Task: estimate the r2SCAN on HSE06 geometries result for a substitutional Re dopant in c-elemental silicon (charge: 0 e, spin state: S = 1/2, approximate point group: -42m (D_2d)) (remark: a mean over unlike nuclei or directions).
Answer: total rhenium spin population 0.78 electrons and total silicon spin population 0.22 electrons